First-principles data

DFT-PBE run on GaScN₂ (R3̄m) finished: V/N = 11 Å³/atom
PET-OMat-S (machine-learned potential) run on FeNi (Pmma) finished: E_f = 0.0 eV atom⁻¹